DFT results

hybrid DFT (HSE06) run on Ti2ZnSn in C2/m finished: calculated bandgap energy = 0.00 eV
optPBE-vdW run on ZnInAl in P4/nmm, tetragonal finished: calculated bandgap energy = 0.00 eV